I-42d AgAlTe2(101) on P212121 KAs(001) / r²SCAN+rVV10 with HSE06 band edges / valence band discontinuity ΔEv (positive if higher in AgAlTe2) -0.953 eV / conduction band discontinuity ΔEc (positive if higher in AgAlTe2) -0.337 eV